compound, space group, system, functional, remark, transverse speed of sound in a polycrystal [km/s], elastic Debye temperature [K]
ScGa₂Y₃N₆, C2/m, -, DFT-PBEsol, -, 3.363, 487.9
ScYTa₂O₈, C2, -, DFT-PBEsol, -, 3.067, 453.1
CsRbSCl6, P4/nmm, -, PET-MAD-S 1.6 (machine-learned potential), -, 1.728, 185.7
Zn₂Cd₂SeTe₃, C2, -, DFT-PBEsol, -, 1.812, 196.1
YScAl₂N₄, C2/m, -, DFT-PBEsol, -, 4.927, 743.1
ordered Cd₀.₅Zn₀.₅Se, P4̄m2, -, DFT-PBEsol, -, 1.934, 220.6
PdNi, Imma, -, EAM (force field), -, 2.178, 308.9
BiSe, P21/c, -, PBE+D3(BJ), -, 1.196, 129.3
B2 MgY, -, relaxed from Pmma, DFT (r2SCAN), -, 2.858, 311.5
GeSSe, Pc, -, SevenNet-0 (machine-learned potential), doubtful: it relaxed to a cell whose proportions differ from the given one's by over 8%, 1.566, 171.8
ordered Zr₀.₂₅Hf₀.₇₅O₂, P2/m, -, DFT (r2SCAN), -, 3.582, 511.1
In3AlO6, R-3, R3 order with 12% unlike pairs, MACE-MPA-0 (machine-learned potential), -, 3.249, 472.4